{"formula": "cobalt(II) metaphosphate", "sg": "C2/c", "xc": "r2SCAN+U", "vib. free energy (50 K) [meV atom⁻¹]": 97, "vib. free energy (100 K) [meV atom⁻¹]": 95, "vib. free energy (200 K) [meV atom⁻¹]": 88, "vib. free energy (298 K) [meV atom⁻¹]": 75, "vib. free energy (600 K) [meV atom⁻¹]": 3, "vib. free energy (1000 K) [meV atom⁻¹]": -142}
{"formula": "Cu3ZnCr8Se16", "sg": "R3m", "xc": "r2SCAN", "vib. free energy (50 K) [meV atom⁻¹]": 31, "vib. free energy (100 K) [meV atom⁻¹]": 28, "vib. free energy (200 K) [meV atom⁻¹]": 10, "vib. free energy (298 K) [meV atom⁻¹]": -19, "vib. free energy (600 K) [meV atom⁻¹]": -150, "vib. free energy (1000 K) [meV atom⁻¹]": -384}
{"formula": "MoO2Te", "sg": "P-1", "xc": "r2SCAN+U", "vib. free energy (50 K) [meV atom⁻¹]": 51, "vib. free energy (100 K) [meV atom⁻¹]": 49, "vib. free energy (200 K) [meV atom⁻¹]": 35, "vib. free energy (298 K) [meV atom⁻¹]": 14, "vib. free energy (600 K) [meV atom⁻¹]": -92, "vib. free energy (1000 K) [meV atom⁻¹]": -289}
{"formula": "ordered Ba0.5Sr0.5F", "sg": "R-3m", "xc": "r2SCAN", "vib. free energy (50 K) [meV atom⁻¹]": 27, "vib. free energy (100 K) [meV atom⁻¹]": 21, "vib. free energy (200 K) [meV atom⁻¹]": -1, "vib. free energy (298 K) [meV atom⁻¹]": -35, "vib. free energy (600 K) [meV atom⁻¹]": -181, "vib. free energy (1000 K) [meV atom⁻¹]": -435}
{"formula": "Ba2IrO5", "sg": "Pnma", "xc": "r2SCAN", "vib. free energy (50 K) [meV atom⁻¹]": 54, "vib. free energy (100 K) [meV atom⁻¹]": 51, "vib. free energy (200 K) [meV atom⁻¹]": 37, "vib. free energy (298 K) [meV atom⁻¹]": 14, "vib. free energy (600 K) [meV atom⁻¹]": -93, "vib. free energy (1000 K) [meV atom⁻¹]": -292}
{"formula": "GeSeS", "sg": "Pmm2", "xc": "r2SCAN+rVV10", "vib. free energy (50 K) [meV atom⁻¹]": 36, "vib. free energy (100 K) [meV atom⁻¹]": 32, "vib. free energy (200 K) [meV atom⁻¹]": 13, "vib. free energy (298 K) [meV atom⁻¹]": -16, "vib. free energy (600 K) [meV atom⁻¹]": -146, "vib. free energy (1000 K) [meV atom⁻¹]": -377}
{"formula": "Ca2Hf3O8", "sg": "C2/m", "xc": "r2SCAN", "vib. free energy (50 K) [meV atom⁻¹]": 63, "vib. free energy (100 K) [meV atom⁻¹]": 61, "vib. free energy (200 K) [meV atom⁻¹]": 52, "vib. free energy (298 K) [meV atom⁻¹]": 35, "vib. free energy (600 K) [meV atom⁻¹]": -54, "vib. free energy (1000 K) [meV atom⁻¹]": -228}
{"formula": "Hf3AlN", "sg": "Cmcm", "xc": "r2SCAN", "vib. free energy (50 K) [meV atom⁻¹]": 43, "vib. free energy (100 K) [meV atom⁻¹]": 40, "vib. free energy (200 K) [meV atom⁻¹]": 25, "vib. free energy (298 K) [meV atom⁻¹]": 0.0, "vib. free energy (600 K) [meV atom⁻¹]": -117, "vib. free energy (1000 K) [meV atom⁻¹]": -331}
{"formula": "dicalcium diborate", "sg": "P21/c", "xc": "r2SCAN", "vib. free energy (50 K) [meV atom⁻¹]": 97, "vib. free energy (100 K) [meV atom⁻¹]": 96, "vib. free energy (200 K) [meV atom⁻¹]": 89, "vib. free energy (298 K) [meV atom⁻¹]": 76, "vib. free energy (600 K) [meV atom⁻¹]": 5, "vib. free energy (1000 K) [meV atom⁻¹]": -141}
{"formula": "Cs4KLiFe2F12", "sg": "R-3m", "xc": "r2SCAN+U", "vib. free energy (50 K) [meV atom⁻¹]": 39, "vib. free energy (100 K) [meV atom⁻¹]": 34, "vib. free energy (200 K) [meV atom⁻¹]": 15, "vib. free energy (298 K) [meV atom⁻¹]": -14, "vib. free energy (600 K) [meV atom⁻¹]": -145, "vib. free energy (1000 K) [meV atom⁻¹]": -377}
{"formula": "lithium fluorosulfate", "sg": "C2/m", "xc": "r2SCAN+rVV10", "vib. free energy (50 K) [meV atom⁻¹]": 92, "vib. free energy (100 K) [meV atom⁻¹]": 89, "vib. free energy (200 K) [meV atom⁻¹]": 78, "vib. free energy (298 K) [meV atom⁻¹]": 61, "vib. free energy (600 K) [meV atom⁻¹]": -22, "vib. free energy (1000 K) [meV atom⁻¹]": -184}
{"formula": "BaCa2SbP", "sg": "P4mm", "xc": "r2SCAN+rVV10", "vib. free energy (50 K) [meV atom⁻¹]": 26, "vib. free energy (100 K) [meV atom⁻¹]": 20, "vib. free energy (200 K) [meV atom⁻¹]": -5, "vib. free energy (298 K) [meV atom⁻¹]": -41, "vib. free energy (600 K) [meV atom⁻¹]": -194, "vib. free energy (1000 K) [meV atom⁻¹]": -457}